Hf$_2$PdN (#63), uniaxial strain ∥ [100]: +3% | MS1 | density of states within about 0.2 eV of the Fermi level 0.610 states/eV per atom
MnPd$_6$In (#65) | MACE-MPA-0 (machine-learned potential) | shear modulus (Hill average) 48.49 GPa | Young's modulus (Hill average) 130.1 GPa | highest zone-centre vibration of the computed cell 199.8 cm⁻¹ | energy relative to the I4mm order -0.540 meV/atom | Poisson's ratio (Hill average) 0.342 | longitudinal speed of sound in a polycrystal 4.377 km/s
Ag3Cd2AsO6 (C2/m) | PBEsol | volume 13.9 Å³ per atom
Ti$_2$Ru$_4$Ni$_2$Al$_3$Si (#107), -3% biaxial strain parallel to (001) | vdW-DF3-opt1 | density of states within about 0.4 eV of the Fermi level 0.501 states/eV per atom